First-principles data

DFT-PBE predicts that Na3TeF in Pm-3m has a magnetization M of 0.00 Bohr magnetons per atom.
DFT-PBE predicts that RbLuF4 in P4/mmm has a magnetization M of 0.00 Bohr magnetons per atom.
HSEsol predicts that Ba2SbBr in Fm-3m has a magnetization M of 0.00 Bohr magnetons per atom.
DFT-r2SCAN gives Na2NbPdAs2 in Pccm a magnetization M of 0.00 Bohr magnetons per atom.
r2SCAN+U predicts that NiVCl6 in P312 has a magnetization M of 0.00 Bohr magnetons per atom.
DFT-r2SCAN predicts that Ba3Zn2AlSi3 in P-62m has a magnetization M of 0.00 Bohr magnetons per atom.
DFT-PBE predicts that NiBe5 in F-43m has a magnetization M of 0.00 Bohr magnetons per atom.
DFT-r2SCAN gives Eu2H2ICl in P4/nmm a magnetization M of 2.33 Bohr magnetons per atom.
r2SCAN+U predicts that Ba3Mn5O8 in P1 has a magnetization M of 0.31 Bohr magnetons per atom.
DFT-r2SCAN predicts that CoBeB2 in Pmc21 has a magnetization M of 0.00 Bohr magnetons per atom.
r2SCAN+U+rVV10 gives Co2(AsO4)F in I4_1/amd a magnetization M of 0.00 Bohr magnetons per atom.
r2SCAN+rVV10 predicts that Na2CrN2 in I2_12_12_1 has a magnetization M of 0.40 Bohr magnetons per atom.
DFT-r2SCAN predicts that Li3RuRh in R3m (remark: the magnetic order is undecided) has a magnetization M of 0.10 Bohr magnetons per atom.
DFT-r2SCAN gives Sr7Pd in I4/m a magnetization M of 0.00 Bohr magnetons per atom.
DFT-r2SCAN gives Mg3Sc2Si3O12 in Pnma a magnetization M of 0.00 Bohr magnetons per atom.
DFT-r2SCAN gives MgZr2OsCu2 in P-3m1 a magnetization M of 0.00 Bohr magnetons per atom.
DFT-HSE06 gives LiBaSF in R-3m a magnetization M of 0.00 Bohr magnetons per atom.
DFT-PBE predicts that CsLi3ICl3 in P-62c has a magnetization M of 0.00 Bohr magnetons per atom.
DFT-r2SCAN gives LuHfSn4 in I41md a magnetization M of 0.00 Bohr magnetons per atom.
DFT-HSE06 predicts that witherite (barium carbonate) has a magnetization M of 0.00 Bohr magnetons per atom.
DFT-PBE gives CaLaMn2Ge2 in P4mm a magnetization M of 0.00 Bohr magnetons per atom.
DFT-HSE06 predicts that Ca(BH4)2 in P-4n2 has a magnetization M of 0.00 Bohr magnetons per atom.
DFT-r2SCAN gives V6FeP in I4/mmm a magnetization M of 0.08 Bohr magnetons per atom.
DFT-PBE gives Na3BiO3 in R3m a magnetization M of 0.00 Bohr magnetons per atom.
r2SCAN+D4 gives Bi2Ge2SbTe5 in R-3m a magnetization M of 0.00 Bohr magnetons per atom.
DFT-r2SCAN gives Na4Cu2Hg5S8 in C2/m a magnetization M of 0.00 Bohr magnetons per atom.
r2SCAN+U gives LaMoO3 in R-3c a magnetization M of 0.00 Bohr magnetons per atom.
r2SCAN+rVV10 predicts that Bi3O2S3 in I4/mmm has a magnetization M of 0.00 Bohr magnetons per atom.
DFT-r2SCAN gives SrMnRuAs2 in P4/nmm a magnetization M of 0.00 Bohr magnetons per atom.
r2SCAN+U predicts that FeHfO3 in Cc has a magnetization M of 0.00 Bohr magnetons per atom.
DFT-PBE predicts that Na4FeO4 in P-1 has a magnetization M of 0.00 Bohr magnetons per atom.
r2SCAN+U gives CaLa8Mn7O24 in P-1 a magnetization M of 0.68 Bohr magnetons per atom.